* OsAl (Pm-3m, cubic), freestanding 0.57-nm-diameter nanowire oriented along the [110] direction, 8 atoms per unit cell, composition Al₄Os₄: PBEsol on rescaled r2SCAN geometries (remark: this method missed its lab check on elements' work functions; partly reconstructed from the ideal cut) Φ 4.33 eV
* iridium (111) surface, bare before adsorption, with 1.3 × 10¹⁴ O atoms/cm² adsorbed, 0.76 nm² surface cell: rev-vdW-DF2//r2SCAN+rVV10 (remark: r2SCAN+rVV10 missed its lab check on level shifts) electron work function 5.84 eV, Φ(modified) − Φ(unmodified) 0.07 eV
* Al₂Sc (Fd-3m, cubic), freestanding 0.62-nm-diameter nanowire oriented along the [110] direction, 9 atoms per unit cell, composition Al₆Sc₃: PBEsol on rescaled r2SCAN geometries (remark: this method missed its lab check on elements' work functions) Φ 3.59 eV
* CoSi (P2₁3, cubic), substrate-free layer, 0.62 nm thick, parallel to the (110) plane, N = 12 layers, Si-terminated both sides, cleaved 0.58 Å above the next mixed Co/Si layer, O coverage 3.7 nm⁻² (ordered, top face only): RPBE on rescaled r2SCAN geometries (remark: this method missed its lab check on elements' work functions) WF (avg. of top and bottom faces) 5.31 eV
* Al adatom layer on the (100) face of rhodium, surface cell area 1.16 nm²: rev-vdW-DF2 work function for an areal density of 12.0 adsorbates per nm² 4.43 eV, average Bader charge per adsorbate at a coverage of 12.0 nm⁻² 1.22 e, work function for an areal density of 13.8 adsorbates per nm² 4.66 eV, average Bader charge per adsorbate at a coverage of 13.8 nm⁻² 1.19 e
* initially bare Mo(100), after adsorbing 7.6 Br per nm², 0.79 nm² cell: RPBE//r2SCAN+rVV10 (remark: r2SCAN+rVV10 missed its lab check on level shifts; r2SCAN+rVV10's magnetism here may be an artefact) electron work function 4.36 eV, Φ(modified) − Φ(unmodified) 0.45 eV
* O-covered CoSi₂(111), Si-Co-Si trilayer terminated (16.4 O per nm², starting from the bare surface), 1.10 nm² surface cell: rev-vdW-DF2//r2SCAN+rVV10 (remark: a rebuilt layer, which a real surface needn't reach; the slab may be too thin) electron work function 5.46 eV, Φ(modified) − Φ(unmodified) 0.16 eV
* TaN (Fm-3m, cubic), substrate-free layer, 1.91 nm thick, parallel to the (111) plane, 15 atomic planes thick, tantalum outermost on each side: RPBE on rescaled r2SCAN geometries (remark: this method missed its lab check on elements' work functions) Φ 4.78 eV
* CuAl₂ (I4/mcm, tetragonal), substrate-free layer, 1.1 nm thick, parallel to the (100) plane, 11-atomic-layer slab with two Al-terminated surfaces, each cleaved 1.09 Å above the underlying Al layer, top side carrying an ordered H adlayer of 3.5 × 10¹⁴ atoms/cm²: RPBE on rescaled r2SCAN geometries (remark: this method missed its lab check on elements' work functions; partly reconstructed from the ideal cut) WF (avg. of top and bottom faces) 4.48 eV
* HfN (Fm-3m, cubic), freestanding 0.8-nm-diameter nanowire oriented along the [110] direction, 14 atoms per unit cell, composition Hf₇N₇: r²SCAN (remark: this method missed its lab check on elements' work functions; magnetic here, unlike the bulk, perhaps spuriously; counted from a Fermi level inside its gap) Φ 3.52 eV